We ran a mean-field microkinetic model on optB88-vdW//rev-vdW-DF2 (worse than guessing on published processes) on thermal ALD of Ru on Ru(10-15) from Ru(Me-amd)2(CO)2, then B2H6 (doses: 10 Pa for 2 s then 100 Pa for 10 s, with 5 s purges, Me-amd: N,N'-dimethylacetamidinate) (remark: this model missed its lab check; every site acts as a step edge in the model; the precursor already loosens a ligand as it lands; the model has no sink for the precursor's carbon, so any that stays limits growth; saturation is unsure, as dense layers rebuild the surface; self-limited growth, with solid BN favoured; growth that counts as self-limited may still rise with the dose; the cycles swing, perhaps falsely, and their mean is taken) and found that its net number of Ru atoms deposited per unit area per cycle at 100 °C is 0.53 atoms/nm².